DFT results

* methylated silica glass (SiCOH) with three Si atoms for every two methyl groups (simulation cell Si₂₇C₁₈O₄₅H₅₄), reaction Si-CH3 + H2 → Si-H + CH4 of one molecule with one Si-CH3 bond, at one 1.84 Å bond picked for a low product, with the attacked Si bonded to 3 O and 1 C, and the leaving C to 3 H and 1 Si at angles of 107°, 112° and 113° to the bond, with the molecule beside it, before it reacts: r²SCAN+rVV10 (remark: the glass is a bond-switching model) distance between the attacked Si and the leaving C 1.84 Å, Si(attacked)–H(attacking, from the molecule) distance 3.39 Å, distance between the attacking H of the molecule and the transferred H 0.74 Å, interatomic distance between the departing C and the migrating H 3.35 Å
* amorphous SiCN:H with a hydrogen content of 39 at.% (simulation cell Si₃₆N₂₂C₂₈H₅₄), reaction Si-CH3 + HBr → Si-Br + CH4 of one molecule with one Si-CH3 bond, at one 1.87 Å bond picked as typical, with the attacked Si bonded to 1 H and 3 C, and the leaving C to 3 H and 1 Si at angles of 105°, 113° and 114° to the bond, with the molecule beside it, before it reacts: r²SCAN+rVV10 (remark: the glass is a bond-switching model) distance between the attacked Si and the leaving C 1.88 Å, d(Si–Br) between the attacked atom and the Br from the molecule 4.12 Å, separation of the migrating hydrogen from the molecule-derived bromine 1.43 Å, interatomic distance between the departing C and the migrating H 2.42 Å